Within HSE06, In2Ga3As3S3 (Pmm2) is found to have a calculated bandgap energy of 1.63 eV. Pb2MgUO6 (P2_1/c) was studied in HSE06, where its calculated bandgap energy equals 2.77 eV. Co5Pt (C2/m) was studied in r²SCAN, where its calculated bandgap energy equals 0.00 eV. Within HSE06, Sc2Se2S (C2/m) is found to have a calculated bandgap energy of 1.52 eV. β-gallium(II) sulfide (P6_3/mmc) was studied in r2SCAN+D4, where its calculated bandgap energy equals 1.97 eV. Experiment gives it a band gap of 2.59 eV (hexagonal, indirect). ScCoGa3 (Pm-3m) was studied in r²SCAN, where its calculated bandgap energy equals 0.00 eV. Within HSE06, Ag2SiS3 (P2_1/c) is found to have a calculated bandgap energy of 2.53 eV. elpasolite Cs2NaSbCl6 was studied in r2SCAN+rVV10, where its calculated bandgap energy equals 3.36 eV. Sc2TeSe2 (Immm) was studied in HSE06, where its calculated bandgap energy equals 1.43 eV. Within HSE06, PZT 50/50 (P4mm) is found to have a calculated bandgap energy of 3.48 eV. ThRu3Si2 (P6/mmm) was studied in r²SCAN, where its calculated bandgap energy equals 0.00 eV. LuCuGe (P-6m2) was studied in r²SCAN, where its calculated bandgap energy equals 0.00 eV.